Simulation summary

crystal	symmetry	functional	result
RhYLaGe	Amm2, #38	r2SCAN	elastic modulus c11 118 GPa; elastic modulus c12 43.0 GPa; elastic modulus c13 65.2 GPa; elastic modulus c22 104 GPa; elastic modulus c23 69.7 GPa; elastic modulus c33 144 GPa
C22H12MnO8	P-1, #2	r2SCAN+rVV10	elastic modulus c44 36.3 GPa; elastic modulus c55 23.3 GPa; elastic modulus c66 22.1 GPa; elastic modulus c14 -7.6 GPa; elastic modulus c15 13.3 GPa; elastic modulus c16 -3.6 GPa
ordered FeGa0.2Al0.8	P4/mmm, #123	r2SCAN	elastic modulus c11 354 GPa; elastic modulus c12 5.2 GPa; elastic modulus c13 82.0 GPa; elastic modulus c33 229 GPa; elastic modulus c44 93.2 GPa; elastic modulus c66 29.9 GPa
Fe4CaAs3	Pnma, #62	r2SCAN	elastic modulus c44 56.2 GPa; elastic modulus c55 25.3 GPa; elastic modulus c66 39.2 GPa